Computed values

Crystal  Space group  Theory  Remark  Energy of mixing from CsK2At3 and CsRb2At3 in the P-3m1 structure [meV/atom]
Cs2RbK3At6  No. 8  PBE0  doubtful: it includes the strain energy of another functional's geometry  0.886